ZnInGaO4 in R3m, Gd on Zn's site, ordered model, charge +1 by DFT-HSE06 (remark: its small supercell probably lowers the symmetry) -> d(Gd–O) to the closest O atom 2.14 Å, spring constant for stretching between gadolinium and the closest oxygen atom 10.7 eV/Å², Gd–O distance (2nd to 4th nearest O atoms) 2.15 Å, k_stretch(Gd–O) for the 2nd–4th closest O atoms to Gd 10.1 eV/Å², 5th shortest Gd–O interatomic distance 2.43 Å, k_stretch(Gd–O) for the 5th nearest O 1.4 eV/Å²